Calculated properties

r2SCAN run on tetragonal BeZnGe₂Sb₄ (space group I-42m) finished: average volume per atom = 26.8 Å³ per atom